fluorinated monoclinic HfO2(001), with 7.6 bridging F per nm², O atom (bonded to N, and to Hf of the surface) of intact adsorbed N2O, coverage 0.95 per nm²
functional: HSE06 ΔSCF on r²SCAN+rVV10 geometries
remark: its lab check passed, but had no case like this; one of several forms of this termination; the surface is metastable, as it has a lower form
binding energy E<sub>b</sub> of the oxygen 1s level with respect to the vacuum level of the surface without adsorbates (calibrated to one measured line): 541.51 eV
oxygen 1s core-electron binding energy shift (ΔCEBE) from the same level in the substrate: 5.03 eV

clean Cu(111) surface, O atom (bonded to C and Al, and to Cu of the surface) of intact adsorbed AlMe2(OiPr), adsorbed at an areal density of 0.67/nm²
functional: r²SCAN ΔSCF on r²SCAN+rVV10 geometries
remark: its lab check passed, but had no case like this
BE(O 1s) relative to the Fermi edge with single-line experimental calibration: 530.86 eV

hydroxylated rutile SnO2(110), with 4.7 terminal OH and 4.7 bridging OH per nm², surface O atom (bonded to 2 Sn, and to Ga of the adsorbate; 0.7 Å below the adsorbate-free surface's top heavy atom; one of 2 alike) beside the adsorbed product of the step O-H* + O-GaEt2* → (O)2GaEt* + C2H6 (earlier: GaEt3 binds at O-H and loses Et as C2H6), coverage 0.78 per nm²
functional: PBEsol ΔSCF on r²SCAN+rVV10 geometries
remark: its lab check passed, but had no case like this; the product may have lower forms
binding energy E<sub>b</sub> of the oxygen 1s level with respect to the vacuum level of the surface without adsorbates (calibrated to one measured line): 535.39 eV
oxygen 1s core-electron binding energy shift (ΔCEBE) from the same level in the substrate: -0.55 eV

amorphous InGaZnO<sub>4</sub> surface at a coverage of 6.9 OH per nm², surface O atom (bonded to H and Ga, and to Hf of the adsorbate; donating an H bond to O; 1.4 Å below the adsorbate-free surface's top heavy atom) beside the adsorbed product of the step O-Hf(NMe2)3* + H2O → O-Hf(NMe2)2(OH)* + HNMe2 (earlier: Hf(NMe2)4 binds at O-H and loses NMe2 as HNMe2), adsorbed at an areal density of 0.86/nm²
functional: r²SCAN ΔSCF on r²SCAN+rVV10 geometries
remark: its lab check passed, but had no case like this; one small patch, and a learned potential made the glass; the surface is metastable, as it has a lower form; the product may have lower forms
binding energy E<sub>b</sub> of the oxygen 1s level with respect to the vacuum level of the surface without adsorbates (calibrated to one measured line): 536.05 eV
oxygen 1s core-electron binding energy shift (ΔCEBE) from the same level in the substrate: 1.50 eV
initial-state O 1s chemical shift referenced to the substrate signal: 0.42 eV
O 1s final-state shift vs. the substrate line: 1.08 eV

F/a-SiO<sub>2</sub> at 4.1 F atoms nm⁻², surface O atom (bonded to 2 Si, and to Al of the adsorbate; 0.6 Å below the adsorbate-free surface's top heavy atom) beside intact adsorbed AlCl3, adsorbed at an areal density of 0.69/nm²
functional: r²SCAN ΔSCF on r²SCAN+rVV10 geometries
remark: its lab check passed, but had no case like this; one small patch, and a learned potential made the glass; the surface is metastable, as it has a lower form
binding energy E<sub>b</sub> of the oxygen 1s level with respect to the vacuum level of the surface without adsorbates (calibrated to one measured line): 539.96 eV
oxygen 1s core-electron binding energy shift (ΔCEBE) from the same level in the substrate: 1.16 eV
initial-state O 1s chemical shift referenced to the substrate signal: 1.32 eV
O 1s final-state shift vs. the substrate line: -0.16 eV

surface-hydroxylated bixbyite-structured In<sub>2</sub>O<sub>3</sub>(111) bearing 3.4 bridge-bonded OH per nm², surface O atom (bonded to H and 2 In; donating an H bond to O; 0.6 Å below the adsorbate-free surface's top heavy atom) beside reacted SiMe3Cl (split into C3H9Si (on O) and Cl (on In)), adsorbed at an areal density of 0.56/nm²
functional: HSE06 ΔSCF on r²SCAN+rVV10 geometries
remark: its lab check passed, but had no case like this; other products may be lower
binding energy E<sub>b</sub> of the oxygen 1s level with respect to the vacuum level of the surface without adsorbates (calibrated to one measured line): 534.88 eV
oxygen 1s core-electron binding energy shift (ΔCEBE) from the same level in the substrate: 1.05 eV

ZrO<sub>2</sub>(-111) (monoclinic, hydroxylated, bridging OH at 4.5 nm⁻²), O atom (bonded to C; one of 5 alike) of intact adsorbed W(CO)6, adsorbed at an areal density of 0.75/nm²
functional: r²SCAN ΔSCF on r²SCAN+rVV10 geometries
remark: its lab check passed, but had no case like this
binding energy E<sub>b</sub> of the oxygen 1s level with respect to the vacuum level of the surface without adsorbates (calibrated to one measured line): 539.03 eV
oxygen 1s core-electron binding energy shift (ΔCEBE) from the same level in the substrate: 4.37 eV
initial-state O 1s chemical shift referenced to the substrate signal: 3.58 eV
O 1s final-state shift vs. the substrate line: 0.79 eV

hydroxylated wurtzite ZnO(0001), with 5.6 bridging OH per nm², surface O atom (bonded to H and Zn, and to In of the adsorbate; donating an H bond to O; 0.6 Å above the adsorbate-free surface's top heavy atom) beside the adsorbed product of the step O-InEt2* + H2O → O-InEt(OH)* + C2H6 (earlier: InEt3 binds at O-H and loses Et as C2H6), coverage 0.92 per nm²
functional: PBEsol ΔSCF on r²SCAN+rVV10 geometries
remark: its lab check passed, but had no case like this; the slab has an unscreened polarization field; the slab's own field lowers the top's lines by roughly 0.2 eV against the substrate's; the product may have lower forms
binding energy E<sub>b</sub> of the oxygen 1s level with respect to the vacuum level of the surface without adsorbates (calibrated to one measured line): 534.52 eV
oxygen 1s core-electron binding energy shift (ΔCEBE) from the same level in the substrate: 0.99 eV

hydroxylated α-Al<sub>2</sub>O<sub>3</sub>(0001) (15.3 bridging OH/nm²), O atom (in a molecule with no bond to the surface; bonded to C and Si; accepting 2 H bonds from O) of intact adsorbed SiMe3(OMe), adsorbed at an areal density of 0.73/nm²
functional: r²SCAN ΔSCF on r²SCAN+rVV10 geometries
remark: its lab check passed, but had no case like this
binding energy E<sub>b</sub> of the oxygen 1s level with respect to the vacuum level of the surface without adsorbates (calibrated to one measured line): 537.01 eV
oxygen 1s core-electron binding energy shift (ΔCEBE) from the same level in the substrate: 2.77 eV
initial-state O 1s chemical shift referenced to the substrate signal: 2.16 eV
O 1s final-state shift vs. the substrate line: 0.61 eV

distorted cubic TaN(100) without adsorbates, O atom (bonded to Ru, and to Ta of the surface; one of 4 alike) of intact adsorbed RuO4, adsorbed at an areal density of 0.65/nm²
functional: PBEsol ΔSCF on r²SCAN+rVV10 geometries
remark: its lab check passed, but had no case like this; the thin slab distorts; the surface is metastable, as it has a lower form; partly dissociated, with a bond stretched by over 18%; may be in another magnetic state; the slab is probably too thin, so it may be 0.4 eV off; a bond of the surface opens
BE(O 1s) relative to the Fermi edge with single-line experimental calibration: 530.30 eV

surface-hydroxylated bixbyite-structured Y<sub>2</sub>O<sub>3</sub>(111) bearing 3.1 bridge-bonded OH per nm², O atom (in C2F3O2; bonded to C, and to Y of the surface) of the adsorbed product of the step OH* + CF3COOH → O2CCF3* + H2O, adsorbed at an areal density of 0.52/nm²
functional: r²SCAN ΔSCF on r²SCAN+rVV10 geometries
remark: its lab check passed, but had no case like this; the product may have lower forms; less sure, as electrons probably drifted into a level that the hole pulls down
binding energy E<sub>b</sub> of the oxygen 1s level with respect to the vacuum level of the surface without adsorbates (calibrated to one measured line): 536.48 eV
oxygen 1s core-electron binding energy shift (ΔCEBE) from the same level in the substrate: 3.59 eV
O 1s final-state shift vs. the substrate line: 1.27 eV

OH- and H-passivated Ge(100)-2×1 (one of each per dimer, OH lining one side of the row and H the other), surface O atom (bonded to Ge, and to Si of the adsorbate; 0.1 Å above the adsorbate-free surface's top heavy atom) beside the adsorbed product of the step O-H* + SiH2Cl2 → O-SiH2Cl* + HCl, adsorbed at an areal density of 0.78/nm²
functional: r²SCAN ΔSCF on r²SCAN+rVV10 geometries
remark: its lab check passed, but had no case like this; the product may have lower forms
binding energy E<sub>b</sub> of the oxygen 1s level with respect to the vacuum level of the surface without adsorbates (calibrated to one measured line): 535.87 eV

a-Al<sub>2</sub>O<sub>3</sub> between two Mo(110) contacts (6.2 extra O/nm²), O atom (bonded to 3 Al at 1.75 to 1.94 Å; 2.4 Å from the defect's centre; 3.0 Å into the amorphous Al2O3 from the electrode's outer plane) at an O vacancy (1.2 Å outside the electrode's outer plane) in a stack
functional: PBEsol ΔSCF on r²SCAN geometries
remark: atoms' shifts narrowly missed their lab check; one small model of the interface; the stack has a lower, rebuilt form; the oxide's binding energies are probably too high
O 1s XPS peak position in binding energy (E<sub>F</sub> = 0, calibrated to one measured peak): 531.34 eV

AlN(0001) slab with three F adatoms per four first-layer Al atoms, O atom (bonded to H and C, and to Al of the surface; donating an H bond to F) of intact adsorbed acetylacetone (enol), adsorbed at an areal density of 1.00/nm²
functional: r²SCAN ΔSCF on r²SCAN+rVV10 geometries
remark: its lab check passed, but had no case like this; the slab has an unscreened polarization field; the slab's own field lowers the top's lines by roughly 0.55 eV against the substrate's; a bond of the surface opens
binding energy E<sub>b</sub> of the oxygen 1s level with respect to the vacuum level of the surface without adsorbates (calibrated to one measured line): 540.53 eV

β-Si<sub>3</sub>N<sub>4</sub>(0001) (6.0 OH/nm², 6.0 NH/nm²), surface O atom (bonded to Si, and to Zr of the adsorbate; accepting 2 H bonds from N; 0.2 Å above the adsorbate-free surface's top heavy atom) beside reacted ZrCp(NMe2)3 (turned into C11H24N3Zr (with H from the slab, on O)), adsorbed at an areal density of 0.67/nm²
functional: PBEsol ΔSCF on r²SCAN+rVV10 geometries
remark: its lab check passed, but had no case like this; the surface is metastable, as it has a lower form; other products may be lower
binding energy E<sub>b</sub> of the oxygen 1s level with respect to the vacuum level of the surface without adsorbates (calibrated to one measured line): 535.77 eV

bare NiSi(010), in the setting Pnma, whose b is the shortest axis, O atom (bonded to C; O-C 1.16 Å; one of 3 alike) of intact adsorbed Ni(CO)4, coverage 0.89 per nm²
functional: PBEsol ΔSCF on r²SCAN+rVV10 geometries
remark: its lab check passed, but had no case like this; the thin slab distorts; the surface is metastable, as it has a lower form; partly dissociated, with a bond stretched by over 18%; at best metastable, as a reacted form is lower
BE(O 1s) relative to the Fermi edge with single-line experimental calibration: 532.00 eV

clean Co(0001) surface, O atom (in Cl3OW; bonded to W, and to Co of the surface) of reacted WOCl4 (split into Cl3OW (on Co) and Cl (on Co)), adsorbed at an areal density of 1.19/nm²
functional: r²SCAN ΔSCF on r²SCAN+rVV10 geometries
remark: its lab check passed, but had no case like this; other products may be lower
BE(O 1s) relative to the Fermi edge with single-line experimental calibration: 530.18 eV

orthorhombic Hf0.5Zr0.5O2 between TiN(111) electrodes, O atom (bonded to 2 Hf at 2.06 to 2.11 Å and 1 Zr at 2.07 Å; 2.4 Å from the defect's centre; 3.6 Å into the orthorhombic Hf0.5Zr0.5O2 from the electrode's outer plane that the polarization points away from) at F on O's site (1.4 Å outside the electrode's outer plane that the polarization points away from) in a stack
functional: r²SCAN ΔSCF
remark: atoms' shifts narrowly missed their lab check; one small model of the interface; atoms move off their sites; the stack's own moments are left out; the oxide's binding energies are probably too high
O 1s XPS peak position in binding energy (E<sub>F</sub> = 0, calibrated to one measured peak): 531.18 eV

beta-Ga<sub>2</sub>O<sub>3</sub> (010) (clean surface), surface O atom (bonded to H and 2 Ga; 0.1 Å below the adsorbate-free surface's top heavy atom) beside reacted AsH3 (split into AsH2 (on Ga) and H (on O)), adsorbed at an areal density of 0.73/nm²
functional: PBEsol ΔSCF on r²SCAN+rVV10 geometries
remark: its lab check passed, but had no case like this; the surface is metastable, as it has a lower form; other products may be lower
binding energy E<sub>b</sub> of the oxygen 1s level with respect to the vacuum level of the surface without adsorbates (calibrated to one measured line): 538.42 eV
oxygen 1s core-electron binding energy shift (ΔCEBE) from the same level in the substrate: 2.00 eV

hydroxylated anatase TiO2(001), with 4.7 terminal OH per nm², surface O atom (bonded to Ti, and to Si of the adsorbate; accepting an H bond from O; 0.1 Å above the adsorbate-free surface's top heavy atom) beside the adsorbed product of the step O-H* + SiCl4 → O-SiCl3* + HCl, coverage 0.78 per nm²
functional: r²SCAN ΔSCF on r²SCAN+rVV10 geometries
remark: its lab check passed, but had no case like this; the real surface's full reconstruction is left out; the product may have lower forms
binding energy E<sub>b</sub> of the oxygen 1s level with respect to the vacuum level of the surface without adsorbates (calibrated to one measured line): 536.88 eV
oxygen 1s core-electron binding energy shift (ΔCEBE) from the same level in the substrate: 1.23 eV
initial-state O 1s chemical shift referenced to the substrate signal: 0.19 eV
O 1s final-state shift vs. the substrate line: 1.04 eV

Si0.5Ge0.5(100)-(2×1), with one Cl on each dimer atom, O atom (bonded to Ru, and to Si of the surface; one of 2 alike) of intact adsorbed RuO4, coverage 0.82 per nm²
functional: PBEsol ΔSCF on r²SCAN+rVV10 geometries
remark: its lab check passed, but had no case like this; one random arrangement of the alloy; at best metastable, as a reacted form is lower; a bond of the surface opens; less sure, as electrons probably drifted into a level that the hole pulls down
binding energy E<sub>b</sub> of the oxygen 1s level with respect to the vacuum level of the surface without adsorbates (calibrated to one measured line): 536.68 eV

amorphous ZrO2 between Pt(111) electrodes, O atom (bonded to 1 Pt at 2.05 Å and 2 Zr at 2.07 to 2.14 Å; 2.1 Å into the amorphous ZrO2 from the electrode's outer plane) in a stack
functional: r²SCAN ΔSCF
remark: atoms' shifts narrowly missed their lab check; one small model of the interface; the oxide's binding energies are probably too high
O 1s XPS peak position in binding energy (E<sub>F</sub> = 0, calibrated to one measured peak): 529.20 eV

sandwich of non-crystalline ZrO<sub>2</sub> between TiN(001) slabs (oxygen content raised by 5.2 atoms per nm²), O atom (bonded to 1 Ti at 1.97 Å and 2 Zr at 2.09 to 2.10 Å; 0.4 Å from the defect's centre; 2.0 Å into the amorphous ZrO2 from the electrode's outer plane) at an O vacancy (2.0 Å into the amorphous ZrO2 from the electrode's outer plane) in a stack
functional: r²SCAN ΔSCF
remark: atoms' shifts narrowly missed their lab check; one small model of the interface; includes a wider rearrangement of the stack; atoms move off their sites; the defect has rebonded away from its first site; the oxide's binding energies are probably too high
O 1s XPS peak position in binding energy (E<sub>F</sub> = 0, calibrated to one measured peak): 530.42 eV

bare Ru(0001), O atom (in C5O5W; bonded to C, and to Ru of the surface; one of 2 alike) of the adsorbed product of the step W(CO)6 → W(CO)5* + CO*, coverage 0.99 per nm²
functional: r²SCAN ΔSCF on r²SCAN+rVV10 geometries
remark: its lab check passed, but had no case like this; the product may have lower forms
BE(O 1s) relative to the Fermi edge with single-line experimental calibration: 531.09 eV

MgO with a hydroxylated (111) face carrying bridging OH at an areal density of 13.1 nm⁻², surface O atom (bonded to H and 3 Mg, and to C of the adsorbate; donating an H bond to O; 0.3 Å above the adsorbate-free surface's top heavy atom) beside intact adsorbed CF2, adsorbed at an areal density of 1.09/nm²
functional: r²SCAN ΔSCF on r²SCAN+rVV10 geometries
remark: its lab check passed, but had no case like this; at best metastable, as a reacted form is lower
binding energy E<sub>b</sub> of the oxygen 1s level with respect to the vacuum level of the surface without adsorbates (calibrated to one measured line): 536.03 eV
oxygen 1s core-electron binding energy shift (ΔCEBE) from the same level in the substrate: 3.80 eV
initial-state O 1s chemical shift referenced to the substrate signal: 3.31 eV
O 1s final-state shift vs. the substrate line: 0.49 eV

OH- and H-passivated Si(100)-2×1 (one of each per dimer, OH lining one side of the row and H the other), surface O atom (bonded to H, and to Si of the adsorbate; donating an H bond to O; 1.5 Å above the adsorbate-free surface's top heavy atom) beside reacted SiH2 (turned into H3OSi (with OH from the slab, on Si)), adsorbed at an areal density of 0.85/nm²
functional: HSE06 ΔSCF on r²SCAN+rVV10 geometries
remark: its lab check passed, but had no case like this; the surface is metastable, as it has a lower form; other products may be lower
binding energy E<sub>b</sub> of the oxygen 1s level with respect to the vacuum level of the surface without adsorbates (calibrated to one measured line): 536.24 eV

amorphous Ta<sub>2</sub>O<sub>5</sub> surface at a coverage of 4.7 OH per nm², O atom (in C2H3O2; bonded to C, and to Ta of the surface) of reacted acetic acid (split into C2H3O2 (on Ta) and H (on O)), adsorbed at an areal density of 0.79/nm²
functional: HSE06 ΔSCF on r²SCAN+rVV10 geometries
remark: its lab check passed, but had no case like this; one small patch, and a learned potential made the glass; the surface is metastable, as it has a lower form; other products may be lower
binding energy E<sub>b</sub> of the oxygen 1s level with respect to the vacuum level of the surface without adsorbates (calibrated to one measured line): 536.42 eV
oxygen 1s core-electron binding energy shift (ΔCEBE) from the same level in the substrate: 1.10 eV